r2SCAN ΔSCF on r2SCAN+rVV10 geometries gives a Ru atom (in C5H5Ru; bonded to 5 C, and to O and 2 Pt of the surface) of the adsorbed product of the step RuCp2 → Ru(C5H5)* + C5H5* on (111) surface of platinum with 25% of its fcc hollows occupied by oxygen in a 2×2 superstructure (at a coverage of 0.94/nm²) (remark: not checked against measurements; the program warned about the relaxation's electronic state; the product may have lower forms; less sure for a transition metal in a compound) a core-level Ru 3d5/2 binding-energy shift (relative to Ru bonded to 10 C in gaseous RuCp2, after adding the adsorbate-free surface's work function) of 0.36 eV, an initial-state part of the Ru 3d5/2 shift (relative to Ru bonded to 10 C in gaseous RuCp2, after adding the adsorbate-free surface's work function) of 3.48 eV and a final-state (screening) part of the Ru 3d5/2 shift (relative to Ru bonded to 10 C in gaseous RuCp2, after adding the adsorbate-free surface's work function) of -3.12 eV.

HSE06 ΔSCF on r2SCAN+rVV10 geometries gives a Ru atom (bonded to 10 C) of intact adsorbed Ru(EtCp)2 on pristine Cu2O(111) (at a coverage of 0.81/nm²) (remark: not checked against measurements; another termination may be more stable; the surface is metastable, as it has a lower form; less sure, as electrons probably drifted into a level that the hole pulls down; less sure for a transition metal in a compound) a core-level Ru 3d5/2 binding-energy shift (relative to Ru bonded to 10 C in gaseous Ru(EtCp)2) of 0.23 eV.